Simulation summary

HSE06 hybrid DFT predicts that B incorporated on the Te sublattice in tellurantimony (Sb₂Te₃) (6c site, 3-fold coordinated by antimony, average site–Sb distance 3.00 Å) (remark: this charge state isn't settled) has a nearest-neighbour distance dNN of B (neighbour: Te), charge +1 of 2.27 Å and a displacement of B from the lattice site in charge state +1 of 2.10 Å.

HSE06 hybrid DFT predicts that B incorporated on the Zn sublattice in sphalerite ZnTe has a nearest-neighbour distance dNN of B (neighbour: Te), charge +1 of 2.34 Å, a displacement of B from the lattice site in charge state +1 of 0.02 Å, a nearest-neighbour distance dNN of B (neighbour: Zn), charge -1 of 2.05 Å and a displacement of B from the lattice site in charge state -1 of 1.30 Å.